crystal; system; functional; remark; piezoelectric coupling coefficient k_t^2 [%]
La-doped wurtzite AlN with La on 8.33% of cation sites; (0001)-oriented film at -1% biaxial strain, single Al₄₄La₄N₄₈ special quasirandom structure; r2SCAN meta-GGA; the same calculation in r2SCAN+rVV10 missed its lab check; 4.4
wurtzite ZnO doped with 25% Mg on the cation sites, with the dopants aligned in continuous columns along the c axis; Zn₃₆Mg₁₂O₄₈ supercell, zero stress; HSE06 hybrid DFT; not checked against measurements; 9.6
wurtzite GaN co-doped with Mg (16.7% of cation sites) and Hf (16.7% of cation sites); (0001)-oriented film at -2% biaxial strain, single Ga₃₂Mg₈Hf₈N₄₈ special quasirandom structure; r2SCAN meta-GGA; not checked against measurements; 3.1
Y-doped wurtzite Al₀.₈₃Sc₀.₁₇N with Y on 12.5% of cation sites; zero pressure, one Al₃₄Sc₈Y₆N₄₈ SQS; DFT (PBEsol); the same calculation in r2SCAN+rVV10 missed its lab check; 18.7
wurtzite AlN co-doped with Mg (25% of cation sites) and Sn (25% of cation sites); zero pressure, one Al₂₄Mg₁₂Sn₁₂N₄₈ SQS; DFT (PBEsol); the same calculation in r2SCAN+rVV10 missed its lab check; 8.7
wurtzite GaN with Zn on 16.7% of the cation sites and Sn on 16.7% of the cation sites; stress-free, one quasi-random Ga32Zn8Sn8N48 cell; r2SCAN meta-GGA; not checked against measurements; 2.0
wurtzite AlN doped with 16.7% Y on the cation sites, with the dopants aligned in continuous columns along the c axis; Al₄₀Y₈N₄₈ supercell, zero stress; DFT (PBEsol); the same calculation in r2SCAN+rVV10 missed its lab check; 9.7
wurtzite GaN with Ca on 8.33% of the cation sites and Zr on 8.33% of the cation sites; (0001) film at 0% biaxial strain, one quasi-random Ga40Ca4Zr4N48 cell; DFT (PBEsol); not checked against measurements; 3.6
Y-doped wurtzite Al₀.₇₅Sc₀.₂₅N with Y on 16.7% of cation sites; (0001)-oriented film at -1% biaxial strain, single Al₂₈Sc₁₂Y₈N₄₈ special quasirandom structure; DFT (PBEsol); the same calculation in r2SCAN+rVV10 missed its lab check; 19.4
La-doped wurtzite Al₀.₇₅Sc₀.₂₅N with La on 16.7% of cation sites; (0001)-oriented film at -2% biaxial strain, single Al₂₈Sc₁₂La₈N₄₈ special quasirandom structure; DFT-LDA; the same calculation in r2SCAN+rVV10 missed its lab check; 7.1
wurtzite AlN co-doped with Ca (16.7% of cation sites) and Zr (16.7% of cation sites); (0001)-oriented film at -3% biaxial strain, single Al₃₂Ca₈Zr₈N₄₈ special quasirandom structure; r²SCAN+rVV10; this method missed its lab check; 3.8
w-GaN with 4.17% P on the anion sublattice; Ga₄₈P₂N₄₆ supercell, zero stress; HSE06 hybrid DFT; not checked against measurements; 1.4
Y-doped wurtzite Al₀.₈₃Sc₀.₁₇N with Y on 2.08% of cation sites; zero pressure, one Al₃₉Sc₈YN₄₈ SQS; r²SCAN+rVV10; this method missed its lab check; 12.2
wurtzite ZnO co-doped with Li (16.7% of cation sites) and In (16.7% of cation sites); zero pressure, one Zn₃₂Li₈In₈O₄₈ SQS; DFT (PBEsol); "not checked against measurements; the gap is narrow, which makes responses unsure"; 18.7
wurtzite AlN with Gd on 16.7% of the cation sites; (0001) film at +2% biaxial strain, one quasi-random Al40Gd8N48 cell; r2SCAN meta-GGA; the same calculation in r2SCAN+rVV10 missed its lab check; 11.3
wurtzite GaN co-doped with Ca (16.7% of cation sites) and Ti (16.7% of cation sites); (0001)-oriented film at -2% biaxial strain, single Ga₃₂Ca₈Ti₈N₄₈ special quasirandom structure; DFT (PBEsol); not checked against measurements; 1.6
Gd-doped wurtzite Al₀.₆₇Sc₀.₃₃N with Gd on 12.5% of cation sites; zero pressure, one Al₂₆Sc₁₆Gd₆N₄₈ SQS; r2SCAN meta-GGA; the same calculation in r2SCAN+rVV10 missed its lab check; 19.9
wurtzite GaN co-doped with Zn (16.7% of cation sites) and Ta (8.33% of cation sites); zero pressure, one Ga₃₆Zn₈Ta₄N₄₈ SQS; HSE06 hybrid DFT; not checked against measurements; 2.0
wurtzite GaN alloyed with Be at 4.17% of the metal sites and O at 4.17% of the non-metal sites; zero pressure, one Ga₄₆Be₂N₄₆O₂ SQS; DFT (PBEsol); not checked against measurements; 1.6
wurtzite GaN co-doped with Mg (4.17% of cation sites) and Hf (4.17% of cation sites); zero pressure, one Ga₄₄Mg₂Hf₂N₄₈ SQS; r²SCAN+rVV10; not checked against measurements; 2.4
Hf-substituted wurtzite AlN (cation-site fraction 6.25%) with compensating cation vacancies (cation-site fraction 2.08%); (0001)-oriented film at -2% biaxial strain, single Al₄₄Hf₃N₄₈ special quasirandom structure; DFT-LDA; the same calculation in r2SCAN+rVV10 missed its lab check; 5.7
wurtzite GaN alloyed with Be at 2.08% of the metal sites and O at 2.08% of the non-metal sites; zero pressure, one Ga₄₇BeN₄₇O SQS; DFT (PBEsol); not checked against measurements; 1.6
In-substituted wurtzite ZnO (cation-site fraction 12.5%) with compensating cation vacancies (cation-site fraction 6.25%); zero pressure, one Zn₃₉In₆O₄₈ SQS; HSE06 hybrid DFT; not checked against measurements; 10.8
wurtzite AlN with Gd on 33.3% of the cation sites; (0001) film at 0% biaxial strain, one quasi-random Al32Gd16N48 cell; r2SCAN meta-GGA; the same calculation in r2SCAN+rVV10 missed its lab check; 9.5
wurtzite GaN with Lu on 8.33% of the cation sites; (0001) film at -2% biaxial strain, one quasi-random Ga44Lu4N48 cell; DFT-LDA; not checked against measurements; 1.2
Mg-doped wurtzite ZnO with Mg on 16.7% of cation sites; (0001)-oriented film at +3% biaxial strain, single Zn₄₀Mg₈O₄₈ special quasirandom structure; DFT (PBEsol); not checked against measurements; 20.9
wurtzite AlN with B on 4.17% of the cation sites and Lu on 4.17% of the cation sites; stress-free, one quasi-random Al44B2Lu2N48 cell; r2SCAN meta-GGA; the same calculation in r2SCAN+rVV10 missed its lab check; 6.5
Y-doped wurtzite Al₀.₆₇Sc₀.₃₃N with Y on 8.33% of cation sites; (0001)-oriented film at -1% biaxial strain, single Al₂₈Sc₁₆Y₄N₄₈ special quasirandom structure; r2SCAN meta-GGA; the same calculation in r2SCAN+rVV10 missed its lab check; 15.9
Ga-doped wurtzite AlN with Ga on 16.7% of cation sites; zero pressure, one Al₄₀Ga₈N₄₈ SQS; DFT-LDA; the same calculation in r2SCAN+rVV10 missed its lab check; 6.0
defective WZ Al₀.₇₅Sc₀.₂₅N ([V_cation] = 2.08% of cation sites, [V_N] = 2.08% of N sites, mutually compensating); zero pressure, one Al₃₅Sc₁₂N₄₇ SQS; r²SCAN+rVV10; this method missed its lab check; 20.0
wurtzite GaN co-doped with Ca (8.33% of cation sites) and Zr (8.33% of cation sites); zero pressure, one Ga₄₀Ca₄Zr₄N₄₈ SQS; DFT-LDA; not checked against measurements; 4.1
wurtzite GaN co-doped with Be (8.33% of cation sites) and Si (8.33% of cation sites); zero pressure, one Ga₄₀Be₄Si₄N₄₈ SQS; r2SCAN meta-GGA; not checked against measurements; 0.8